DFT results

Cd4Te3O (P-43m) | vdW-DF-cx (remark: doubtful: it includes the strain energy of another functional's geometry) | energy of mixing ΔE<sub>mix</sub> (reference states: CdTe and CdO, both in space group F-43m) 103.1 meV per atom